Computed values

CrFeMgO$_4$(110) surface (Imma, no. 74), outermost layer a half-occupied layer of Mg, subsurface 2 O, from the bulk band edges by HSE06 hybrid DFT → electron affinity 3.22 eV
Ta3.75V1.25Ge3 (I4/mcm), random alloy by r2SCAN meta-GGA → V/N 15.9 Å³/atom
Ti$_3$Zr$_2$Pb$_5$O$_{15}$ (Pmm2, no. 25), Ti vacancy defect (VTi), Wyckoff position 2h (0.5, 0.31, 0.45) by r2SCAN with HSE06 band edges → transition level ε(0/1+) measured from the VBM 0.45 eV, donor ionization energy (0/1+) 2.90 eV, transition level ε(4-/0) measured from the VBM 0.64 eV, transition level ε(4-/0) measured down from the CBM 2.72 eV
EuSnP (P4/nmm), neutral Eu vacancy, Eu-rich by r2SCAN+rVV10 → formation energy 4.51 eV
InBiSe$_3$ (R3m, no. 160), interstitial Se (Se$_\text{i}$), at the allowed chemical potentials that minimize its formation energy by r2SCAN+rVV10 with HSE06 band edges (remark: further charges may be stable) → defect formation energy E^f for a mid-gap Fermi level 1.64 eV
V$_9$S$_8$(001) surface (P1, no. 1), outermost layer V$_2$S$_2$, subsurface 2 S, from the bulk band edges by HSE06 hybrid DFT → electron affinity 3.94 eV
Bi3ScO6 (R-3), Sn on Bi's site by r2SCAN with HSE06 band edges → transition level ε(1-/1+) measured from the VBM 2.19 eV, transition level ε(1-/1+) measured down from the CBM 1.27 eV
K2SrP4O12 (I-4), K vacancy, in the growth that favours it most by r2SCAN with HSE06 band edges (remark: further charges may be stable) → defect formation energy E^f for a mid-gap Fermi level -0.69 eV
SnSbSe$_3$(101) surface (P2$_1$/m, no. 11), outermost layer SnSe, subsurface Se by r2SCAN+rVV10 → mean tensile surface stress (τ$_{11}$ + τ$_{22}$)/2 -0.4 N/m
ordered Sr$_{0.8}$Ca$_{0.2}$O (I4/m, no. 87), Ca-site Cr (CrCa), at the allowed chemical potentials that minimize its formation energy by r2SCAN with HSE06 band edges (remark: further charges may be stable) → defect formation energy E^f for a mid-gap Fermi level 0.68 eV
BaGe$_2$S$_5$(100) surface (Fd$\bar{3}$m, no. 227), outermost layer S, subsurface 2 S (out of Ge$_2$S$_2$), a half-occupied layer of Ba, 2 Ge (out of Ge$_2$S$_2$) and 4 S, from the bulk band edges by r2SCAN+rVV10 → electron affinity 4.38 eV
InAs, In-site Zn (ZnIn), at the allowed chemical potentials that minimize its formation energy by r2SCAN+rVV10 with HSE06 band edges → formation energy at the VBM for charge state 0 0.56 eV, formation energy at the VBM for charge state -1 0.58 eV
scheelite-type VYO$_4$ (I4$_1$/a, no. 88), vanadium vacancy defect (Va$_\text{V}$), at the allowed chemical potentials that minimize its formation energy by r2SCAN with HSE06 band edges (remark: further charges may be stable) → defect formation energy E^f for a mid-gap Fermi level 5.99 eV
Li5La5Si4N12 (P-4b2), Si vacancy by r2SCAN with HSE06 band edges → full width at half maximum of the emission band at 300 K for electron capture at charge +2 0.61 eV
HfO2, In migration by the vacancy mechanism, monoclinic, on Hf's site, paired with a vacancy of Hf, charge -5 by RPA+ on r2SCAN's orbitals (remark: The guest and the vacancy have formal charges of one sign, so they may repel, and be kept together only by the definition; this method missed its lab check) → migration barrier along [0 0 1] 2.97 eV
InTeCl(010) surface (P2$_1$/c, no. 14), outermost layer Cl, subsurface In, from the bulk band edges by HSE06 hybrid DFT → electron affinity 4.79 eV
Cu2B2SeS3 (C2), S vacancy, site 4c at 0.25 0.77 0.31, in the growth that favours it most by r2SCAN with HSE06 band edges (remark: further charges may be stable) → defect formation energy E^f for a mid-gap Fermi level 2.34 eV
4H-SiC (P63mc), As on Si's site next to Ti on Si's site by r2SCAN meta-GGA → relative energy of the most stable configuration found at 4.36 Å separation (q = +1, closest pair set to zero) -0.03 eV
Sc$_{0.75}$Y$_{0.25}$B$_{12}$ (Fm$\bar{3}$m, no. 225), random mixed crystal by r2SCAN meta-GGA → V/N 7.9 Å³/atom
MgAs$_2$ (I4$_1$22, no. 98), interstitial H atom (H$_\text{i}$) by r2SCAN with HSE06 band edges → transition level ε(1-/1+) measured from the VBM 1.13 eV, transition level ε(1-/1+) measured down from the CBM 0.36 eV
GaRh$_2$Nb$_2$Sb(101) surface (I$\bar{4}$2d, no. 122), outermost layer a half-occupied layer of Rh, subsurface NbSb, Rh and NbGa by r2SCAN meta-GGA → E$_{vac}$ − E$_F$ 4.08 eV
BiSiTe3 (R-3), I on Te's site, in the growth that favours it most by r2SCAN+rVV10 with HSE06 band edges → defect formation energy E^f for a mid-gap Fermi level 1.16 eV
Co$_3$ZrB$_2$(10$\bar{1}$1) surface (R$\bar{3}$m, no. 166), outermost layer Co, subsurface 2 B by r2SCAN meta-GGA → E$_{vac}$ − E$_F$ 4.49 eV
Ag4P2S7 (C2/c), F on S's site, site 8f at 0.0 0.37 0.6 by DD-RSH-CAM → transition level ε(1-/1+) measured from the VBM 2.08 eV, transition level ε(1-/1+) measured down from the CBM 1.31 eV